Calculated properties

| formula | space group | method | result |
|---|---|---|---|
| Pt3AgB | P-6m2 | r²SCAN | NN Pt–B separation 2.15 angstrom; shortest Ag–Ag distance 2.80 angstrom |
| orthorhombic CH₃KN₂O | No. 61 | r2SCAN+rVV10 | principal EFG component Vzz at the K site -1.76 ×10²¹ V/m²; EFG asymmetry parameter η at the K site 0.86; magnitude of the K quadrupole coupling constant 2.57 MHz; max. NQR freq. (K) 1.43 MHz; principal EFG component Vzz at the C site 2.84 ×10²¹ V/m²; EFG asymmetry parameter η at the C site 0.73 |
| monoclinic Ba₃Ga₂Sb₄ | No. 15 | r2SCAN+rVV10 shifted to the HSE06 gap | index of refraction at 589 nm for light polarized 44° from the c-axis 3.92; index of refraction at 44° to the a-axis for a wavelength of 589 nm 4.34; b-axis refractive index at 589 nm 4.48 |
| monoclinic K₃Am(PO₄)₂ | No. 11 | r²SCAN | mean atoms-in-molecules (AIM) basin volume for K 18.0 Å3; mean atoms-in-molecules (AIM) basin volume for Am 17.3 Å3; mean atoms-in-molecules (AIM) basin volume for P 2.8 Å3; mean atoms-in-molecules (AIM) basin volume for O 15.4 Å3 |
| hexagonal SrCaAu₄ | No. 191 | r²SCAN | average net Bader charge per Sr atom 1.48 e; average net Bader charge per Ca atom 1.46 e; average net Bader charge per Au atom -0.73 e |
| triclinic C₄H₃Br₃N₂ | No. 2 | r2SCAN+rVV10 | hole effective mass at 20° from [110] 2.9 m_0; hole effective mass at 22° from [1−10] 4.8 m_0 |
| Cs2SnTe3 | P-1 | r2SCAN+rVV10 | occupied Te 5s band centre relative to the VBM -9.89 eV; occupation n_5p per Te atom 4.7; occupied Te 5p band centre relative to the VBM -1.11 eV |
| trigonal Hg₃ZrSe₂Cl₆ | No. 164 | HSE | calculated E_gap 3.89 eV |
| orthorhombic Ta₁₃W₃ | No. 38 | r²SCAN | unscreened plasma frequency 6.95 eV; rms Fermi velocity ⟨v_F²⟩^(1/2) 5.54 ×10⁵ m/s; figure of merit ρ0λ 5.92 ×10⁻¹⁶ Ω m²; lowest plasma frequency ωp 6.89 eV; max. plasma freq. 7.06 eV; resistivity–mean free path product along the best axis 5.71 ×10⁻¹⁶ Ω m² |
| tetragonal Sc₂ZrGa | No. 123 | r²SCAN | average net Bader charge per Sc atom 1.23 e; average net Bader charge per Zr atom -0.88 e; average net Bader charge per Ga atom -1.58 e |
| MnPd4Pt | P2/m | r²SCAN | Mn 3d partial density of states at the Fermi level per eV per Mn atom 0.13; Pd 4d partial density of states at the Fermi level per eV per Pd atom 1.24; Pt 5d partial density of states at the Fermi level per eV per Pt atom 1.28 |
| rhombohedral TaCo₃ | No. 166 | r²SCAN | Ta 5d partial density of states at the Fermi level per eV per Ta atom 0.15; Co 3d partial density of states at the Fermi level per eV per Co atom 0.87 |
| hexagonal La₂NiP₂ | No. 194 | r²SCAN | La 5d partial density of states at the Fermi level per eV per La atom 0.33; La 4f partial density of states at the Fermi level per eV per La atom 0.027; Ni 3d partial density of states at the Fermi level per eV per Ni atom 0.33; P 3p partial density of states at the Fermi level per eV per P atom 0.099 |
| monoclinic SrSb₂B₄O₁₂ | No. 15 | r²SCAN | bulk modulus B 84 GPa |
| FeSb3(PO4)6 | R3 | r2SCAN+U | E_hull 0.0 meV/atom; density 3.70 g/cm³; ΔEf with SOC -2.154 eV atom⁻¹ |
| cubic Rb₂HfTeO₆ | No. 225 | r2SCAN shifted to the HSE06 gap | static index of refraction (electronic only) 1.95; electronic part of the relative permittivity (εel) 3.80; real part of the complex refractive index at 589 nm 1.98; Abbe no. 39; photon energy hν at the 1 per micron onset of direct absorption 4.90 eV; calculated offset of the absorption onset above the band gap 0.92 eV |
| Ba6Ru3O14 | P3 | r²SCAN | D(EF) 0.39 per eV per atom |
| rhombohedral Cu₂ReCl₆ | No. 148 | r2SCAN+rVV10 shifted to the HSE06 gap | calculated offset of the absorption onset above the band gap 0.16 eV; photon energy hν at the 10 per micron onset of direct absorption 2.42 eV; absorption coefficient at 589 nm from direct transitions 0.00 per μm; theoretical maximum power conversion efficiency of a 0.5 μm thick solar cell from direct absorption 15.2 % |
| C12H26Cl2N2O4Pd | P-1 | r2SCAN+rVV10 shifted to the HSE06 gap | static index of refraction (electronic only) 1.68; electronic part of the relative permittivity (εel) 2.83; real part of the complex refractive index at 589 nm 1.70; birefringence in the long-wavelength limit 0.093; birefringence Δn at 589 nm 0.104; Abbe no. 46 |
| orthorhombic Ba₃Pd₂P₂ | No. 71 | r2SCAN+rVV10 | mean atomic volume 27.4 Å^3/atom |
| monoclinic Ba₂FeAs₂O₆ | No. 12 | r2SCAN+U | shear elastic modulus 14.6 GPa; Young modulus 39.1 GPa; Poisson's ratio σ 0.34; density 4.80 g/cm³; B 33.6 GPa; universal anisotropy 12 |
| MoCrPt6 | P4/mmm | r²SCAN | interband imaginary permittivity ε″ at 0.5 eV 96; interband imaginary permittivity ε″ at 0.75 eV 114; interband imaginary permittivity ε″ at 1 eV 67; interband imaginary permittivity ε″ at 1.25 eV 47; interband imaginary permittivity ε″ at 1.5 eV 38; interband imaginary permittivity ε″ at 2 eV 30 |
| orthorhombic Ca₅Ga₂Sb₆ | No. 55 | r2SCAN + spin-orbit coupling | SOC-induced valence-band spin splitting 0.00 meV; k-linear spin-splitting coefficient of the valence band 0.00 eV Å; conduction-band spin splitting 0.00 meV; CB spin-splitting coefficient α 0.00 eV Å |
| orthorhombic CaLaCr₂O₆ | No. 31 | r2SCAN+U | average electron effective mass 1.90 m_0 |